LAK predicts that interstitial hydrogen in an amorphous HfO2 stack between TiN(001) electrodes (6.5 Å off the electrode's outermost plane at interface 1, located in a-HfO2, 8.6×10¹³ per cm²) (remark: one site in one model; includes a wider rearrangement of the stack; only one void was searched; not checked against measurements) has a formation energy at the electrode's Fermi level (against H2 molecules) of 0.08 eV. HSE06 hybrid DFT predicts that Sc replacing Al in the Mo(110) / a-Al2O3 / Mo(110) stack with 6.2 O atoms per nm² in excess (2.4 Å from the electrode's outer plane at interface 1, at a site bonded to 5 O, 8.9×10¹³ per cm²) (remark: one site in one model; a hybrid's energy for a metal is a doubtful reference; not checked against measurements) has a formation energy at the electrode's Fermi level (against hcp Sc and fcc Al) of -1.48 eV.